First-principles data

compound, symmetry, functional, atomic volume [Å^3/atom]
Mn5Sb, Cmmm, r2SCAN, 15.7